First-principles data

Q: What does r²SCAN give for CuZnVO4(OH) (P212121, no. 19)?
A: The ΔEf is -1.7 eV/atom.

Q: What does r2SCAN+U give for Cr2TiO7 (C2, no. 5)?
A: The ΔEf is -2.1 eV/atom.

Task: estimate the HSEsol result for delafossite LaCuO2.
Answer: ΔEf -2.5 eV/atom

Q: What does HSE give for KTiTaO5 (Pnma, no. 62)?
A: The ΔEf is -2.9 eV/atom.